Calculated properties

monoclinic LaCCl (space group C2/m) by r2SCAN+rVV10 → monolayer ionization potential 4.58 eV, vacuum level difference across the freestanding monolayer 0.00 eV, computed band gap increase from bulk to freestanding monolayer 0.00 eV, total magnetic moment per area of an isolated single layer 0 μB per nm², area-normalized exfoliation energy 13.3 meV Å⁻²
tetragonal HfSiTe (space group P4/nmm) by r2SCAN+rVV10 → monolayer ionization potential 4.81 eV, vacuum level difference across the freestanding monolayer 0.00 eV, computed band gap increase from bulk to freestanding monolayer 0.00 eV, total magnetic moment per area of an isolated single layer 0 μB per nm², area-normalized exfoliation energy 27.4 meV Å⁻²
rhombohedral LuHBr (space group R-3m) by r2SCAN+rVV10 → monolayer ionization potential 2.92 eV, vacuum level difference across the freestanding monolayer 0.00 eV, computed band gap increase from bulk to freestanding monolayer 0.00 eV, total magnetic moment per area of an isolated single layer 0 μB per nm², area-normalized exfoliation energy 15.5 meV Å⁻²
monoclinic Al$_2$ZrTe$_6$ (space group Pm) by r2SCAN+D4 → monolayer ionization potential 4.13 eV, vacuum level difference across the freestanding monolayer 0.32 eV, computed band gap increase from bulk to freestanding monolayer 0.00 eV, total magnetic moment per area of an isolated single layer 0 μB per nm², area-normalized exfoliation energy 11.6 meV Å⁻²